DFT results

Within r2SCAN+rVV10, SrEuC₂O₆ (space group Pm, monoclinic) (remark: the magnetic order is undecided) is found to have a largest atomic moment of 6.75 μB, a magnetisation of 0.63 T and a lead of parallel spins over the best other order of 0.0 meV per magnetic atom.